When Cr3S4 (R-3) is calculated with PBEsol+DMFT, the largest long-lived d-shell local moment in the paramagnetic state is 0.391 μB, the maximum short-time (τ = 0) d-shell moment is 2.009 μB and the ratio of the quasiparticle effective mass to the band mass is 1.340.